{"compound": "fluorinated m-HfO2(-111) with 18.3 F/nm²", "system": "reaction Hf(OCH3)2* + F* + Si(CH3)3(OCH3)(g) → Hf(OCH3)3* + SiF(CH3)3(g) at a top Hf atom (originally bonded to 6 F; already out on the surface, 6.3 Å from its lattice site), in a rebuilt form of the surface, 1.31 nm² cell", "method": "r2SCAN+rVV10", "remark": "not checked against measurements; includes a rearrangement of the surface; the surface has many rebuilt forms, and lower ones may exist; the surface is metastable, as it has a lower form", "reaction energy of the ligand's uptake [eV]": -0.33}
{"compound": "(11-20) facet of α-AlF3", "system": "reaction Al(Me2amd)2* + F* + H(Me2amd)(g) → Al(Me2amd)3* + HF(g) (Me2amd = N,N'-dimethylacetamidinate) at a top Al atom (originally bonded to 5 F), 1.39 nm² cell", "method": "r2SCAN+rVV10", "remark": "not checked against measurements; a state may be metastable", "reaction energy of the ligand's uptake [eV]": 1.57}
{"compound": "sixfold-coordinated site on GaF3(01-12)", "system": "reaction GaBr* + F* + HBr(g) → GaBr2* + HF(g) at a top Ga atom (originally bonded to 6 F), 2.01 nm² cell", "method": "HSE06-D3(BJ)//r2SCAN+rVV10", "remark": "not checked against measurements; a state may be metastable", "reaction energy of the ligand's uptake [eV]": -0.09}
{"compound": "amorphous-state ZrF4", "system": "reaction Zr(acac)2* + F* + Sn(acac)2(g) → Zr(acac)3* + SnF(acac)(g) at a top Zr atom (originally bonded to 6 F), 1.39 nm² cell", "method": "r2SCAN+rVV10", "remark": "not checked against measurements; a state may be metastable; crowded by its periodic images; one site of one small amorphous model", "reaction energy of the ligand's uptake [eV]": 0.55}
{"compound": "MnCl2(10-14)", "system": "reaction Mn(CH3CN)* + CH3CN(g) → Mn(CH3CN)2* at a top Mn atom (originally bonded to 5 Cl), 1.58 nm² cell", "method": "RPBE//r2SCAN+rVV10", "remark": "not checked against measurements; a state may be metastable", "reaction energy of the ligand's uptake [eV]": 0.07}
{"compound": "sixfold-coordinated site on ScF3(100)", "system": "reaction Sc(PMe3)* + PMe3(g) → Sc(PMe3)2* at a top Sc atom (originally bonded to 6 F), 1.62 nm² cell", "method": "HSE06-D3(BJ)//r2SCAN+rVV10", "remark": "not checked against measurements; a state may be metastable", "reaction energy of the ligand's uptake [eV]": 0.27}